A (110) slab of silicon (Si) [P21/m, No. 11] (slab thickness 9.7 Å, H-passivated) was studied in TASK, where its theoretical band gap equals 1.6 eV. Experimentally, bulk Si (diamond structure, Fd-3m) has a band gap of 1.1 eV (0 K).
HfPd3Al2 [P-3m1, No. 164] was studied in r2SCAN-L, where its density of states within about 0.4 eV of the Fermi level equals 0.456 states/eV per atom.
Within HSE06, a (110)-oriented Pd5Ag surface [P4/mmm, No. 123] (thickness t = 11.7 Å) is found to have a work function of 5.0 eV.
Within PBEsol, a (001)-cut slab of MoPt2 (about 12 Å thick, with nickel in place of the outermost platinum) is found to have a work function of 5.2 eV.
A (001) slab of indium phosphide (InP) [P42/mnm, No. 136] (thickness t = 18.7 Å) was studied in HSE06, where its electron affinity equals 4.1 eV. Experimentally, InP (zinc blende, F-43m) has an electron affinity of 4.38 eV (300 K).
Within r2SCAN, the neutral point defect O_i in Y4ScP5 [I4/m, No. 87] (30 atoms per supercell, pure elements as reference) is found to have a formation energy of -2.0 eV.
Hf2ZrFe6Al3 [Immm, No. 71] was studied in MACE-MPA-0 (machine-learned potential), where its volume equals 14 Å³ per atom.
Within PBEsol, La2MnRh4B4 [C2/m, No. 12] is found to have a formation energy of -0.6 eV per atom.